Computed values

| formula | symmetry | functional | temperature derivative of thermal pressure in the a direction at 300 K [MPa/K] | b-axis thermal pressure coefficient at 300 K [MPa/K] | ∂P_c/∂T at constant strain at 300 K [MPa/K] |
|---|---|---|---|---|---|
| tetragonal BHf5N4 | I4/m, no. 87 | DFT (r2SCAN) | 4.7 | 4.7 | 5.1 |
| anti-CdI2-type CTa2 | - | DFT (r2SCAN) | 3.5 | 3.5 | 3.5 |
| WMo3Se8 | P-6m2 | r2SCAN+rVV10 | 1.7 | 1.7 | 0.62 |
| wurtzite InSb | - | r2SCAN+rVV10 | 0.66 | 0.66 | 0.72 |
| orthorhombic B3Nb2 | Cmcm, no. 63 | DFT (r2SCAN) | 5.2 | 4.2 | 4.3 |
| η-AuSn4 | Ccce, no. 68 | DFT (r2SCAN) | 3.9 | 3.2 | 3.7 |
| rhombohedral La7Mo7O30 | R-3, no. 148 | r2SCAN+U | 2.6 | 2.6 | 3.3 |
| rhombohedral CrLaO3 | R-3c, no. 167 | r2SCAN+U | 3.4 | 3.4 | 5.8 |
| tetragonal ordered Mg0.25Zn0.75Se | I-42m, no. 121 | DFT (r2SCAN) | 1.3 | 1.3 | 1.3 |
| orthorhombic GeMgNi | Pnma, no. 62 | DFT (r2SCAN) | 4.0 | 4.6 | 4.7 |
| BaAl4Sb2O12 | I4/m | DFT (r2SCAN) | 2.7 | 2.7 | 3.3 |
| wurtzite BeO | P6_3mc, no. 186 | DFT (r2SCAN) | 3.2 | 3.2 | 2.9 |
| tetragonal Ir3Si | I4/mcm, no. 140 | DFT (r2SCAN) | 7.1 | 7.1 | 6.8 |
| tetragonal AgCu2S4Sb | I-42m, no. 121 | DFT (r2SCAN) | 2.2 | 2.2 | 2.0 |
| hexagonal B2Ir3Y | P6/mmm, no. 191 | DFT (r2SCAN) | 5.8 | 5.8 | 8.1 |
| HgBeSe2 | I-42d | DFT (r2SCAN) | 1.7 | 1.7 | 1.5 |
| hexagonal PdTe | - | DFT (r2SCAN) | 4.6 | 4.6 | 4.6 |
| tetragonal CaGe2Ir2 | I4/mmm, no. 139 | DFT (r2SCAN) | 3.5 | 3.5 | 3.8 |
| tetragonal AgCdCuS4Si | I-4, no. 82 | DFT (r2SCAN) | 1.7 | 1.7 | 1.7 |
| LaFeSi | P4/nmm | DFT (r2SCAN) | 2.1 | 2.1 | 1.8 |
| wurtz-stannite Cu2MgS4Si | - | DFT (r2SCAN) | 2.2 | 2.4 | 2.1 |
| CdI2-type HfTe2 | - | r2SCAN+rVV10 | 1.4 | 1.4 | 0.80 |
| alpha-O8V2Zn3 | - | DFT (r2SCAN) | 4.3 | 3.5 | 3.3 |
| tetragonal H4Na2Pt | I4/mmm, no. 139 | DFT (r2SCAN) | 2.6 | 2.6 | 3.1 |